{"compound": "Nb4O5", "space_group": "P42/nmc", "system": "(001) surface, 9.6 Å film", "method": "DFT-PBEsol", "DOS within ~0.2 eV of EF [states/eV per atom]": 0.361}
{"compound": "LaGa2Si2", "space_group": "P-3m1, trigonal", "system": "(10-11) facet, 13.0 Å thick film", "method": "mBEEF", "DOS within ~0.2 eV of EF [states/eV per atom]": 0.321}
{"compound": "CoCu5Sn6", "space_group": "R-3", "system": "(11-20) surface, 7.0 Å film", "method": "DFT-PBEsol", "DOS within ~0.2 eV of EF [states/eV per atom]": 0.588}
{"compound": "MoVS3Se", "space_group": "Pm", "system": "sheet, 2 layers", "method": "r2SCAN+D3(BJ)-ATM", "DOS within ~0.2 eV of EF [states/eV per atom]": 0.527}
{"compound": "InAu3Sn", "space_group": "Pmmn, orthorhombic", "method": "DFT-PBEsol", "DOS within ~0.2 eV of EF [states/eV per atom]": 0.447}
{"compound": "CoPt3", "space_group": "Pmmm, orthorhombic", "system": "(110) facet, 6.6 Å thick film", "method": "DFT-PBEsol", "DOS within ~0.2 eV of EF [states/eV per atom]": 1.410, "maximum spin magnetic moment on a single atom [μ_B]": 2.088}
{"compound": "HfTiAuCu", "space_group": "P4mm", "system": "(110) surface, 6.9 Å film", "method": "HISS", "DOS within ~0.2 eV of EF [states/eV per atom]": 0.425}
{"compound": "CuClI", "space_group": "P-1, triclinic", "system": "(100) facet, 12.1 Å thick film", "method": "HISS", "DOS within ~0.2 eV of EF [states/eV per atom]": 0.564}
{"compound": "PtIn4", "space_group": "P4/nbm, tetragonal", "system": "(101) facet, 8.5 Å thick film", "method": "DFT (r2SCAN)", "DOS within ~0.2 eV of EF [states/eV per atom]": 0.475}
{"compound": "Ca3Pt2Au", "space_group": "Cmmm, orthorhombic", "system": "(100) facet, 9.8 Å thick film", "method": "DFT-PBEsol", "DOS within ~0.2 eV of EF [states/eV per atom]": 0.314}
{"compound": "Sc2GeTe", "space_group": "R3m, rhombohedral", "system": "(11-20) facet, 9.9 Å thick film", "method": "MS-B86bl", "DOS within ~0.2 eV of EF [states/eV per atom]": 0.423}
{"compound": "Sc2Ag2Al", "space_group": "Cmmm, orthorhombic", "system": "(100) facet, 8.8 Å thick film", "method": "DFT (r2SCAN)", "DOS within ~0.2 eV of EF [states/eV per atom]": 0.866}